DFT results

Within PET-MAD-S 1.6 (machine-learned potential), Ba2P (I4/mmm) is found to have a volume of 35 Å³/atom.

Within r²SCAN, MgCN2 (R-3m) (+0.5% uniaxial strain along [0001]) is found to have a volume of 11 Å³/atom.